Calculated properties

Compound & Symmetry & System & Functional & Remark & Result \\
\hline
ordered Rb$_{0.5}$Li$_{0.5}$O$_4$Br & #160 & - & PBE+D3(BJ) & doubtful & energy of formation -0.37 eV per atom \\
PtSnS$_2$Se$_2$ & - & 2D sheet & rSCAN & - & ionization potential 6.36 eV \\